Computed values

When a supported W cluster of 2 atoms on α-SiO2(101) (cristobalite) with 4.9 single SiOH/nm² (lowest-energy geometry found, no chemical reaction with the support) is calculated with HSE06+D3(BJ)//r2SCAN+rVV10 (remark: the same calculation in r2SCAN+rVV10 missed its lab check; rests on an intact structure that is metastable against reacting with the surface), the binding energy per atom against isolated adatoms (positive if bound) is 2.02 eV, the energy to detach one atom as an isolated adatom is 4.03 eV and the binding energy per atom against free atoms (positive if bound) is 2.41 eV.
When an O atom (bonded to 2 Ga and 2 Zn; 3.09 Å from the defect) at an O vacancy holding one H (charge +1; as H on metal; the missing O was bonded to 2 In, 1 Ga and 1 Zn; nearest metals In at 2.0 Å, Zn at 2.2 Å, In at 2.8 Å, Ga at 3.3 Å and Ga at 3.5 Å) in amorphous InGaZnO4 cooled from the melt at 270 K/ps is calculated with r²SCAN (remark: such values missed their lab check; a learned potential made the glass; includes a lasting rearrangement of the glass), the quadrupole coupling C_Q of ¹⁷O is 3.31 MHz and the field-gradient asymmetry η is 0.47.
We ran harmonic transition-state theory on optB88-vdW//rev-vdW-DF2 on MoOCl4* dissociation to MoCl4* + O* on O/Mo(321) with an initial coverage of 10.8 O atoms/nm² (A = 1.11 nm²) (remark: the same calculation in rev-vdW-DF2 missed its lab check on clean surfaces' barriers; the layer rearranges into a higher form than its reference, and a lower one may exist; the barrier may be far too high, as the top wasn't joined to the reactant; no saddle, as the path falls straight to the products; may be too fast, as any rise to the separated fragments isn't counted) and found that its log10 of the reaction probability per collision from the gas (300 °C, if the layer doesn't block it) is 0.0.
We ran r2SCAN+rVV10 on HfCp(NMe2)3 adsorbed on hydroxylated monoclinic HfO2(-111), with 2.3 terminal OH and 2.3 bridging OH per nm² (adsorbed without dissociation, 0.76/nm²) and found that its shortest bond from adsorbate N to surface Hf is 2.40 Å, its shortest hydrogen bond (O-H···N, from the surface's H to the acceptor) is 2.12 Å, its largest change in Hf-N bond length on adsorption is 0.144 Å, its largest change in C-N bond length on adsorption is 0.041 Å and its largest change in Hf-C bond length on adsorption is -0.034 Å.